{"compound": "wurtzite AlN", "space_group": "P63mc", "system": "Re on Al's site, charge +2, spin 1, about C3v symmetry, nucleus: Re with 4 N at 1.91 to 1.97 Å, part of the defect and with the most spin", "method": "r2SCAN on HSE06 geometries", "remark": "transition-metal guests' couplings missed their lab check; the orbital term is left out, and may be large", "anisotropic ¹⁸⁷Re hyperfine constant b (A∥ = a + 2b) [MHz]": 49.9}